Relaxed structures from a DFT study of interstitial Zn at the Ga core of the Lomer edge dislocation in GaAs (F-43m)

They can include metastable forms and reference structures, such as a clean host or a free molecule. Learned potentials proposed many of the starting structures, and made any amorphous part.

The defect in the dipole's cell (As280Ga280Zn, charge +1, net moment 1 μB), relaxed in r2SCAN:
561
Lattice="19.9079 -20.1493 -2.0116 19.9108 20.1493 1.9971 0 0 16.0337" pbc="T T T"
Ga 19.942 -18.003 -0.008
As 22.035 -16.561 -0.009
As 18.069 -16.509 -0.008
Ga 24.431 -12.287 -0.01
Ga 20.437 -12.244 -0.007
Ga 16.546 -12.138 -0.006
Ga 12.632 -11.974 -0.004
As 26.512 -10.891 -0.011
As 22.453 -10.812 -0.01
As 10.617 -10.668 -0.003
As 14.64 -10.674 -0.005
As 18.528 -10.745 -0.005
Ga 8.632 -6.669 -0.005
Ga 12.609 -6.671 -0.004
Ga 16.495 -6.547 -0.011
Ga 20.372 -6.472 -0.008
Ga 24.386 -6.474 -0.01
Ga 28.471 -6.384 -0.011
Ga 32.578 -6.383 -0.012
As 10.622 -5.363 0.003
As 6.731 -5.215 -0.006
As 14.497 -5.201 -0.014
As 18.36 -5.032 -0.006
As 22.326 -5.03 -0.008
As 26.362 -4.979 -0.01
As 34.688 -4.978 -0.012
As 30.524 -4.858 -0.011
Ga 9.401 -1.207 0.019
Ga 11.832 -1.205 0.011
Ga 5.532 -0.82 0.005
Ga 15.693 -0.814 -0.003
Ga 1.525 -0.745 -0.001
Ga 19.706 -0.742 -0.007
Ga 23.738 -0.7 -0.009
Ga 37.313 -0.699 -0.014
Ga 27.825 -0.622 -0.01
Ga 33.227 -0.621 -0.012
As 19.544 -19.403 1.997
Ga 18.288 -15.093 1.996
Ga 22.252 -15.138 1.996
As 20.324 -13.667 1.996
As 24.342 -13.737 1.996
As 16.475 -13.515 1.998
Ga 22.454 -9.363 1.992
Ga 26.505 -9.403 1.996
Ga 10.618 -9.324 1.999
Ga 14.633 -9.329 1.998
Ga 18.525 -9.347 1.996
As 8.609 -8.009 2
As 12.63 -8.012 1.999
As 16.571 -7.914 1.997
As 20.471 -7.895 1.994
As 24.469 -7.934 1.995
As 28.513 -7.882 1.993
Ga 10.62 -4.02 2
Ga 6.838 -3.857 2.001
Ga 14.393 -3.851 1.999
Ga 18.171 -3.621 1.997
Ga 22.141 -3.598 1.995
Ga 26.228 -3.523 1.994
Ga 34.823 -3.522 1.992
Ga 30.525 -3.365 1.993
As 8.79 -2.512 2
As 12.442 -2.504 2
As 5.109 -2.215 2.003
As 16.12 -2.207 1.998
As 20.06 -2.147 1.997
As 24.067 -2.119 1.995
As 36.983 -2.118 1.99
As 28.227 -2.025 1.994
As 32.823 -2.024 1.992
Ga 8.178 1.921 2.002
Ga 13.057 1.924 1.998
Ga 4.043 2.101 2.003
Ga 17.19 2.103 1.997
Ga 21.2 2.147 1.996
Ga 25.135 2.206 1.995
Ga 35.919 2.208 1.99
Ga 28.794 2.683 1.993
Ga 32.26 2.684 1.992
As 10.619 3.105 2
As 6.232 3.469 2.001
As 15.002 3.472 1.998
As 19.107 3.588 1.997
As 23.075 3.639 1.996
As 26.773 3.935 1.994
As 34.281 3.937 1.992
As 30.527 4.28 1.993
Ga 8.601 7.712 2
Ga 12.635 7.716 1.999
Ga 16.711 7.865 1.998
Ga 20.706 7.902 1.997
Ga 24.599 8.01 1.995
Ga 28.514 8.174 1.994
As 10.617 9.236 2
As 14.632 9.263 1.999
As 18.689 9.335 1.998
As 22.614 9.399 1.996
As 26.506 9.473 1.996
Ga 24.643 13.591 1.993
Ga 16.761 13.682 1.999
Ga 20.763 13.668 2
As 18.817 15.122 1.998
As 22.775 15.103 2.004
Ga 19.937 -18.004 4.001
As 22.03 -16.562 4
As 18.065 -16.509 4
Ga 24.423 -12.275 3.995
Ga 20.433 -12.241 3.998
Ga 16.545 -12.138 4.001
Ga 12.632 -11.974 4.002
As 26.516 -10.895 4.001
As 22.447 -10.805 3.995
As 10.617 -10.667 4.002
As 14.639 -10.673 4.001
As 18.526 -10.743 3.999
Ga 8.632 -6.67 4.006
Ga 12.609 -6.672 4.002
Ga 16.496 -6.548 4.007
Ga 20.374 -6.475 3.999
Ga 24.385 -6.474 3.998
Ga 28.471 -6.385 3.998
Ga 32.58 -6.383 3.996
As 10.622 -5.364 3.996
As 6.731 -5.215 4.007
As 14.498 -5.202 4.012
As 18.361 -5.034 4
As 22.326 -5.03 3.999
As 26.362 -4.979 3.998
As 34.688 -4.979 3.995
As 30.525 -4.859 3.997
Ga 9.401 -1.207 3.981
Ga 11.832 -1.206 3.989
Ga 5.532 -0.82 4.001
Ga 15.693 -0.814 3.999
Ga 1.525 -0.745 4.008
Ga 19.706 -0.742 4
Ga 23.738 -0.7 3.999
Ga 37.313 -0.699 3.994
Ga 27.825 -0.622 3.998
Ga 33.227 -0.621 3.996
As 7.733 0.534 3.997
As 13.498 0.539 4
As 3.66 0.696 4.006
As 17.569 0.699 3.999
As 21.597 0.746 3.999
As 25.63 0.818 3.999
As 35.423 0.82 3.994
As 29.284 1.346 3.997
As 31.77 1.347 3.996
Ga 10.618 4.633 4.002
Ga 6.398 4.909 4.008
Ga 14.837 4.914 4.003
Ga 18.892 5.011 4
Ga 22.856 5.054 4
Ga 26.683 5.308 3.998
Ga 34.372 5.309 3.996
Ga 30.528 5.58 3.997
As 8.581 6.205 4.007
As 12.656 6.211 4.005
As 16.801 6.413 4.003
As 20.82 6.479 4
As 24.669 6.633 3.998
As 28.519 6.84 3.998
As 32.536 6.841 3.996
Ga 10.617 10.74 4.005
Ga 14.644 10.759 3.999
Ga 18.686 10.781 3.999
Ga 22.615 10.795 3.998
Ga 26.517 10.82 3.998
As 16.678 12.221 4.001
As 20.667 12.245 3.999
As 24.57 12.224 3.998
As 12.629 12.269 4.003
Ga 22.967 16.522 4.001
Ga 19.002 16.551 4.002
As 21.082 18 4.001
As 19.529 -19.407 6.003
Ga 18.283 -15.093 6.005
Ga 22.243 -15.135 6.003
As 20.317 -13.663 6.001
As 24.333 -13.724 5.994
As 16.472 -13.513 6.006
Ga 18.53 -9.353 6.006
Ga 22.456 -9.365 6.003
Ga 26.505 -9.403 6.003
Ga 10.617 -9.328 6.007
Ga 14.631 -9.331 6.006
As 8.606 -8.015 6.006
As 12.628 -8.015 6.005
As 16.576 -7.923 6.006
As 20.472 -7.896 6.004
As 24.469 -7.934 6.003
As 28.514 -7.883 6.002
Ga 10.631 -4.045 6.005
Ga 6.829 -3.853 6.015
Ga 14.389 -3.834 6.02
Ga 18.174 -3.625 6.003
Ga 22.142 -3.599 6.003
Ga 26.228 -3.524 6.002
Ga 34.821 -3.523 5.999
Ga 30.525 -3.365 6.001
As 8.812 -2.529 5.968
As 12.418 -2.486 6.003
As 5.081 -2.235 5.986
As 16.126 -2.205 6.003
As 20.061 -2.148 6.003
As 24.068 -2.119 6.003
As 36.979 -2.12 5.997
As 28.228 -2.025 6.002
As 32.821 -2.025 5.999
Ga 8.157 1.908 6.001
Ga 13.065 1.914 6.005
Ga 4.031 2.093 6.014
Ga 17.198 2.101 6.004
Ga 21.205 2.146 6.004
Ga 25.137 2.206 6.004
Ga 35.916 2.207 5.998
Ga 28.794 2.683 6.001
Ga 32.259 2.683 6.001
As 10.624 3.092 6.005
As 6.221 3.463 6.013
As 15.008 3.468 6.007
As 19.112 3.588 6.004
As 23.077 3.639 6.004
As 26.774 3.936 6.002
As 34.279 3.937 6
As 30.527 4.281 6.001
Ga 8.607 7.7 6.019
Ga 12.65 7.731 5.999
Ga 16.722 7.874 6
Ga 20.71 7.904 6.002
Ga 24.601 8.01 6.001
Ga 28.514 8.174 6.001
As 10.619 9.234 6.01
As 14.642 9.272 6.002
As 18.697 9.341 6.003
As 22.617 9.401 6.001
As 26.507 9.475 6
Ga 24.643 13.591 6.004
Ga 16.759 13.679 6.006
Ga 20.762 13.666 6.002
As 18.816 15.12 6.005
As 22.774 15.101 5.997
Ga 19.901 -18.005 8.009
As 21.964 -16.552 8.008
As 18.041 -16.506 8.009
Ga 24.429 -12.282 8.007
Ga 20.436 -12.244 8.009
Ga 16.545 -12.138 8.01
Ga 12.632 -11.974 8.012
As 26.518 -10.896 8.006
As 22.452 -10.81 8.007
As 10.617 -10.668 8.012
As 14.639 -10.674 8.011
As 18.528 -10.746 8.01
Ga 8.626 -6.681 8.011
Ga 12.606 -6.68 8.011
Ga 16.502 -6.555 8.01
Ga 20.374 -6.475 8.008
Ga 24.385 -6.474 8.007
Ga 28.471 -6.384 8.006
Ga 32.579 -6.383 8.005
As 10.616 -5.376 8.005
As 6.72 -5.228 8.007
As 14.5 -5.214 8.01
As 18.361 -5.033 8.009
As 22.326 -5.029 8.008
As 26.362 -4.979 8.006
As 34.687 -4.978 8.004
As 30.525 -4.859 8.005
Ga 9.318 -1.286 8.013
Ga 11.868 -1.221 8.045
Ga 5.474 -0.866 7.985
Ga 15.711 -0.819 8.005
Ga 1.512 -0.746 8.015
Ga 19.714 -0.745 8.007
Ga 23.742 -0.701 8.007
Ga 37.305 -0.701 8.002
Ga 27.826 -0.622 8.006
Ga 33.224 -0.622 8.004
As 7.647 0.471 7.956
As 13.529 0.546 8.022
As 3.638 0.694 8.02
As 17.585 0.697 8.007
As 21.605 0.744 8.007
As 25.633 0.817 8.007
As 35.416 0.818 8.001
As 29.283 1.346 8.006
As 31.768 1.346 8.005
Ga 10.685 4.641 7.98
Ga 6.376 4.914 8.008
Ga 14.87 4.926 7.998
Ga 18.907 5.013 8.007
Ga 22.864 5.055 8.008
Ga 26.686 5.309 8.006
Ga 34.37 5.31 8.004
Ga 30.528 5.581 8.005
As 8.594 6.179 8.024
As 12.69 6.231 8.002
As 16.823 6.426 8.004
As 20.83 6.484 8.007
As 24.674 6.636 8.006
As 28.52 6.842 8.005
As 32.535 6.843 8.004
Ga 10.62 10.741 8.013
Ga 14.644 10.757 8.01
Ga 18.687 10.782 8.009
Ga 22.61 10.791 8.006
Ga 26.514 10.817 8.005
As 16.678 12.22 8.011
As 20.668 12.248 8.008
As 24.563 12.217 8.004
As 12.63 12.269 8.012
Ga 22.95 16.504 7.999
Ga 18.997 16.55 8.009
As 21.076 17.997 8.008
As 19.529 -19.406 10.015
Ga 18.283 -15.093 10.014
Ga 22.243 -15.135 10.014
As 20.317 -13.664 10.015
As 24.333 -13.724 10.02
As 16.472 -13.513 10.016
Ga 18.53 -9.353 10.014
Ga 22.456 -9.365 10.012
Ga 26.505 -9.403 10.009
Ga 10.616 -9.329 10.017
Ga 14.631 -9.332 10.015
As 8.606 -8.014 10.018
As 12.627 -8.016 10.016
As 16.576 -7.923 10.015
As 20.472 -7.896 10.013
As 24.469 -7.934 10.01
As 28.514 -7.883 10.009
Ga 10.614 -4.07 10.017
Ga 6.788 -3.886 10.017
Ga 14.412 -3.86 10.016
Ga 18.174 -3.625 10.014
Ga 22.142 -3.599 10.012
Ga 26.228 -3.524 10.01
Ga 34.82 -3.523 10.009
Ga 30.525 -3.365 10.009
As 8.774 -2.572 10.016
As 12.423 -2.536 10.016
As 5.082 -2.225 10.02
As 16.124 -2.205 10.014
As 20.061 -2.148 10.013
As 24.068 -2.119 10.012
As 36.977 -2.12 10.007
As 28.228 -2.025 10.01
As 32.82 -2.025 10.009
Ga 10.187 0.576 10.019
Zn 7.534 1.685 10.018
Ga 13.24 1.997 10.015
Ga 3.958 2.125 10.02
Ga 17.262 2.104 10.013
Ga 21.228 2.146 10.013
Ga 25.145 2.205 10.012
Ga 35.902 2.207 10.007
Ga 28.795 2.683 10.01
Ga 32.254 2.684 10.009
As 10.937 3.163 10.017
As 6.073 3.53 10.018
As 15.14 3.514 10.015
As 19.155 3.596 10.014
As 23.093 3.642 10.013
As 26.778 3.938 10.011
As 34.271 3.939 10.008
As 30.524 4.283 10.009
Ga 8.609 7.701 10.017
Ga 12.646 7.725 10.016
Ga 16.721 7.87 10.015
Ga 20.71 7.903 10.013
Ga 24.601 8.01 10.011
Ga 28.513 8.174 10.01
As 10.62 9.234 10.017
As 14.64 9.268 10.016
As 18.696 9.339 10.015
As 22.616 9.401 10.012
As 26.506 9.475 10.011
Ga 24.631 13.583 10.008
Ga 16.758 13.679 10.015
Ga 20.761 13.668 10.013
As 18.814 15.12 10.014
As 22.771 15.104 10.011
Ga 19.937 -18.004 12.017
As 22.03 -16.562 12.016
As 18.065 -16.508 12.018
Ga 24.424 -12.275 12.019
Ga 20.434 -12.242 12.019
Ga 16.545 -12.138 12.02
Ga 12.632 -11.974 12.021
As 26.517 -10.895 12.012
As 22.448 -10.805 12.019
As 10.617 -10.668 12.022
As 14.638 -10.674 12.02
As 18.527 -10.745 12.02
Ga 8.626 -6.68 12.025
Ga 12.606 -6.68 12.021
Ga 16.502 -6.555 12.02
Ga 20.375 -6.475 12.017
Ga 24.385 -6.474 12.015
Ga 28.471 -6.384 12.014
Ga 32.579 -6.383 12.014
As 10.616 -5.376 12.029
As 6.721 -5.228 12.028
As 14.5 -5.213 12.022
As 18.361 -5.033 12.019
As 22.326 -5.029 12.017
As 26.362 -4.979 12.014
As 34.687 -4.978 12.013
As 30.524 -4.859 12.014
Ga 9.316 -1.288 12.019
Ga 11.868 -1.222 11.988
Ga 15.711 -0.818 12.024
Ga 1.512 -0.746 12.025
Ga 19.714 -0.744 12.019
Ga 23.742 -0.701 12.017
Ga 37.305 -0.701 12.012
Ga 27.826 -0.622 12.015
Ga 33.224 -0.622 12.013
As 13.528 0.546 12.008
As 3.638 0.694 12.021
As 17.585 0.697 12.02
As 21.605 0.745 12.018
As 25.633 0.817 12.017
As 35.416 0.819 12.012
As 29.283 1.346 12.015
As 31.768 1.346 12.013
Ga 6.377 4.914 12.028
Ga 14.87 4.927 12.032
Ga 18.907 5.013 12.02
Ga 22.863 5.055 12.017
Ga 26.686 5.309 12.015
Ga 34.37 5.31 12.013
Ga 30.528 5.581 12.014
As 8.594 6.179 12.011
As 12.69 6.231 12.031
As 16.823 6.426 12.026
As 20.83 6.484 12.02
As 24.673 6.636 12.016
As 28.52 6.842 12.015
As 32.535 6.843 12.013
Ga 10.62 10.741 12.021
Ga 14.644 10.757 12.021
Ga 18.687 10.782 12.02
Ga 22.611 10.792 12.017
Ga 26.513 10.817 12.016
As 16.678 12.22 12.02
As 20.668 12.248 12.018
As 24.564 12.22 12.016
As 12.63 12.269 12.021
Ga 18.995 16.55 12.019
Ga 22.95 16.511 12.017
As 21.072 17.998 12.017
Ga 5.475 -0.865 12.055
As 7.649 0.471 12.08
Ga 10.686 4.64 12.054
As 19.544 -19.404 14.022
Ga 18.288 -15.093 14.022
Ga 22.251 -15.138 14.021
As 20.323 -13.667 14.022
As 24.342 -13.738 14.017
As 16.475 -13.514 14.024
Ga 18.53 -9.352 14.024
Ga 22.455 -9.363 14.022
Ga 26.506 -9.403 14.017
Ga 10.617 -9.328 14.026
Ga 14.631 -9.331 14.025
As 8.606 -8.015 14.029
As 12.628 -8.014 14.027
As 16.576 -7.923 14.024
As 20.472 -7.895 14.023
As 24.469 -7.934 14.019
As 28.513 -7.882 14.018
Ga 10.631 -4.045 14.028
Ga 6.829 -3.853 14.02
Ga 14.388 -3.834 14.012
Ga 18.173 -3.624 14.024
Ga 22.142 -3.599 14.021
Ga 26.228 -3.524 14.019
Ga 34.821 -3.523 14.018
Ga 30.525 -3.365 14.018
As 12.418 -2.485 14.029
As 16.126 -2.205 14.026
As 20.061 -2.148 14.023
As 24.068 -2.119 14.021
As 36.979 -2.119 14.017
As 28.228 -2.025 14.019
As 32.821 -2.025 14.018
Ga 8.156 1.906 14.036
Ga 13.066 1.914 14.025
Ga 4.031 2.093 14.026
Ga 17.198 2.101 14.023
Ga 21.205 2.146 14.021
Ga 25.137 2.206 14.021
Ga 35.916 2.207 14.015
Ga 28.794 2.684 14.019
Ga 32.259 2.684 14.017
As 10.624 3.091 14.029
As 6.222 3.462 14.023
As 15.008 3.468 14.024
As 19.112 3.588 14.023
As 23.077 3.64 14.022
As 26.773 3.936 14.019
As 34.279 3.937 14.017
As 30.527 4.281 14.018
Ga 8.607 7.699 14.015
Ga 12.65 7.731 14.033
Ga 16.722 7.875 14.029
Ga 20.71 7.904 14.024
Ga 24.6 8.011 14.021
Ga 28.513 8.174 14.02
As 10.619 9.234 14.024
As 14.642 9.273 14.029
As 18.697 9.342 14.026
As 22.616 9.401 14.022
As 26.506 9.475 14.021
Ga 24.631 13.583 14.024
Ga 16.758 13.679 14.025
Ga 20.761 13.668 14.023
As 18.814 15.12 14.023
As 22.772 15.104 14.023
As 8.812 -2.529 14.066
As 5.081 -2.235 14.053
As 7.733 0.534 16.04
As 13.498 0.539 16.03
As 3.66 0.696 16.034
As 17.569 0.699 16.027
As 21.597 0.746 16.026
As 25.63 0.818 16.025
As 35.423 0.82 16.02
As 29.284 1.346 16.023
As 31.77 1.347 16.021
Ga 10.619 4.633 16.031
Ga 6.398 4.909 16.029
Ga 14.837 4.914 16.028
Ga 18.892 5.012 16.027
Ga 22.857 5.055 16.026
Ga 26.683 5.309 16.024
Ga 34.372 5.31 16.021
Ga 30.528 5.58 16.022
As 8.582 6.205 16.028
As 12.656 6.211 16.027
As 16.801 6.413 16.027
As 20.82 6.48 16.027
As 24.669 6.634 16.024
As 28.519 6.841 16.024
As 32.536 6.842 16.022
Ga 10.617 10.741 16.028
Ga 14.644 10.759 16.032
Ga 18.687 10.783 16.03
Ga 22.61 10.791 16.027
Ga 26.514 10.817 16.026
As 16.678 12.221 16.03
As 20.668 12.249 16.029
As 24.564 12.218 16.027
As 12.629 12.269 16.029
Ga 22.95 16.504 16.035
Ga 18.998 16.551 16.027
As 21.077 17.998 16.027
